Calculated properties

Calculations on ZrNiAl-type HfRuP with r2SCAN meta-GGA yield a magnetization M of 0.0 μB/atom.
With DFT (PBEsol), we obtain for Sm3SbO7 (No. 63) (remark: 4f moments left out) a magnetization M of 0.0 μB/atom.